DFT results

Within DFT-LDA, a (010)-oriented surface of NiBi3 (Pnma) (t_film = 10.2 Å) is found to have a work function of 4.4 eV.
Within AM05, a slab cut parallel to the (110) plane of SrCa4Mg (about 8 Å thick, orientation given in the ordered crystal's axes, with lanthanum in place of the outermost calcium) is found to have a work function of 1.9 eV.
Within r2SCAN meta-GGA, the (11-20) surface of Hf2Ti2C3N (R-3m) (6.3 Å film) is found to have a work function of 3.2 eV.
Within optPBE-vdW, a (010)-oriented surface of CaMg2Rh (Pnma) (t_film = 11.7 Å) is found to have a work function of 3.5 eV.
The (110) surface of Ta3WMn2 (P4/mmm) (8.7 Å film) was studied in SOGGA, where its work function equals 4.7 eV.
A (110)-oriented surface of ordered CoGa0.8Al0.2 (P4/mmm) (t_film = 4.0 Å) was studied in r2SCAN meta-GGA (remark: doubtful), where its work function equals 4.6 eV.
A 2D form of Ni5GaSe2 was studied in r2SCAN+rVV10, where its work function equals 4.9 eV.
A (10-10)-oriented surface of ordered PdIn0.5Ga0.5 (P6_3/mmc) (t_film = 10.8 Å) was studied in DFT (PBEsol), where its work function equals 4.5 eV.
Within HSE06 hybrid DFT, a (10-10)-oriented surface of Sc2GeS (R-3m) (t_film = 6.4 Å) is found to have a work function of 3.7 eV.
The (100) surface of La2Ni2Ga (P4/mbm) (3.6 Å film) was studied in mBEEF, where its work function equals 2.4 eV.
Within HSE06 hybrid DFT, a (001)-oriented surface of In8GaBi2 (Immm) (t_film = 8.1 Å) is found to have a work function of 4.2 eV.
Within HSE06 hybrid DFT, a (11-20)-oriented surface of MoAlN2 (P3m1) (t_film = 4.5 Å) is found to have a work function of 3.3 eV.
Within r2SCAN meta-GGA, a (0001)-oriented surface of Ta4Mo (R-3m) (t_film = 4.7 Å) is found to have a work function of 3.6 eV.
Within DFT (PBEsol), a (10-10)-oriented surface of TaAgS2 (P6_3/mmc) (t_film = 14.2 Å) is found to have a work function of 4.5 eV.
The (101) surface of Y5PtAu4 (P4/mmm) (13.9 Å film) was studied in r2SCAN meta-GGA, where its work function equals 3.4 eV.
A slab cut parallel to the (110) plane of RuPdGa2 (ca. 9 Å thick, outermost gallium exchanged for indium) was studied in rev-vdW-DF2, where its work function equals 4.6 eV.
A (100)-oriented surface of CaRhSb2 (P4/nmm) (t_film = 10.8 Å) was studied in BLYP, where its work function equals 3.6 eV.
A (010)-oriented surface of Mn6Co5Ga (Cmmm) (t_film = 18.1 Å) was studied in HSE06 hybrid DFT, where its work function equals 4.0 eV.
A (110)-oriented surface of MnRuNiAl (F-43m) (t_film = 4.1 Å) was studied in SOGGA, where its work function equals 4.7 eV.
The (010) surface of YNiZn3 (P21/m) (8.0 Å film) was studied in r2SCAN meta-GGA, where its work function equals 3.7 eV.
A (10-10)-oriented surface of Hf2Pd3In (P-3m1) (t_film = 12.0 Å) was studied in HSE06 hybrid DFT, where its work function equals 4.1 eV.
A (10-10)-oriented surface of Sc3NiAu2 (P-3m1) (t_film = 12.1 Å) was studied in r2SCAN meta-GGA, where its work function equals 3.4 eV.
A (110)-oriented surface of Heusler ZrCu2In (t_film = 6.7 Å) was studied in r2SCAN+SOC, where its work function equals 4.5 eV.
Within rVV10, a (100)-oriented surface of BaIrCu (C2/m) (t_film = 15.9 Å) is found to have a work function of 2.8 eV.
A (001)-oriented surface of NiAu2Zn2 (C2/m) (t_film = 15.9 Å) was studied in DFT-LDA, where its work function equals 4.5 eV.
Within vdW-DF-C09, the (100) surface of Sc4TiO4Se4 (C2/m) (6.6 Å film) is found to have a work function of 3.7 eV.
Within DFT (PBEsol), a (11-20) film of Ta2VC2 (about 9 Å thick (on the ordered crystal's own axes), with Nb for the outermost Ta) is found to have a work function of 3.6 eV.
Within DFT (PBEsol), a (110)-oriented surface of Y2PdAg (P4/mmm) (t_film = 5.0 Å) is found to have a work function of 3.1 eV.
The (110) surface of W5Mo (C2/m) (9.0 Å film) was studied in r2SCAN meta-GGA, where its work function equals 4.1 eV.
Within DFT (PBEsol), a (110)-oriented surface of Sc2PdCu (P4/mmm) (t_film = 4.6 Å) is found to have a work function of 3.4 eV.
A slab cut parallel to the (100) plane of Sc3PdO (thickness: approx. 9 Å, indexing: ordered cell) was studied in HSEsol+SOC, where its work function equals 2.9 eV.
Within DFT (PBEsol), a (101)-oriented surface of ordered Ba2.5Ca0.5Mg2 (P4/mmm) (t_film = 16.7 Å) is found to have a work function of 2.7 eV.